Calculated properties

reaction 2 MoOF4(g) + 2 NH3(g) → Mo(s) + MoO2F2(g) + N2(g) + 6 HF(g) by optB88-vdW//rev-vdW-DF2 (remark: this method missed its lab check, putting depositions too far uphill) → electronic energy change of the reaction, ΔE 4.06 eV, reaction Gibbs energy at 200 °C with all gaseous species at partial pressures of 1 bar 1.19 eV, reaction Gibbs energy at 300 °C with all gaseous species at partial pressures of 1 bar 0.65 eV, reaction Gibbs energy at 400 °C with all gaseous species at partial pressures of 1 bar 0.10 eV
reaction Rh(EtCp)(cod)(g) + 9/2 CH3CH(CH3)OH(g) → Rh(s) + 9/2 CH3C(CH3)O(g) + 15/2 C2H4(g), cod: 1,5-cyclooctadiene by r2SCAN+rVV10//rev-vdW-DF2 (remark: this method missed its lab check, putting depositions too far uphill) → electronic energy change of the reaction, ΔE 6.62 eV, reaction Gibbs energy at 200 °C with all gaseous species at partial pressures of 1 bar 0.05 eV, reaction Gibbs energy at 300 °C with all gaseous species at partial pressures of 1 bar -1.16 eV, reaction Gibbs energy at 400 °C with all gaseous species at partial pressures of 1 bar -2.35 eV
the reaction Ru(PhEt)(chd)(g) + 14 HCOOH(g) → Ru(s) + 28 CO(g) + 23 H2(g), PhEt: ethylbenzene, chd: 1,3-cyclohexadiene by RPBE//rev-vdW-DF2 (remark: this method missed its lab check, putting depositions too far uphill) → electronic energy change of the reaction, ΔE 29.34 eV, reaction Gibbs energy at 200 °C with all gaseous species at partial pressures of 1 bar -0.67 eV, reaction Gibbs energy at 300 °C with all gaseous species at partial pressures of 1 bar -5.67 eV, reaction Gibbs energy at 400 °C with all gaseous species at partial pressures of 1 bar -10.70 eV
reaction Ir(CH2CHCHCH2)Cp(g) + 9 (CH3)2NNH2(g) → Ir(s) + 9 CH3NCH2(g) + 9 HCN(g) + 29/2 H2(g) by rev-vdW-DF2 (remark: this method missed its lab check, putting depositions too far uphill) → electronic energy change of the reaction, ΔE 14.93 eV, reaction Gibbs energy at 200 °C with all gaseous species at partial pressures of 1 bar -4.98 eV, reaction Gibbs energy at 300 °C with all gaseous species at partial pressures of 1 bar -8.25 eV, reaction Gibbs energy at 400 °C with all gaseous species at partial pressures of 1 bar -11.57 eV